Calculated properties

crystal; symmetry; system; functional; remark; isotropic HFCC of ⁸⁹Y [MHz]; ⁸⁹Y dipolar hyperfine coupling constant T (A∥ = A_iso + 2T) [MHz]
cubic O3Y2; Ia-3; substitutional Al on the Y site, charge +2, spin 1, on the Y site with 6 O at a mean 2.28 Å, about C2 symmetry, nucleus: Y with 6 O at 2.21 to 2.37 Å, 2.32 Å from the atom with the most spin, mean of 2 alike; hybrid DFT (HSE06); the isotropic part lacks core polarization; 2.94; -0.06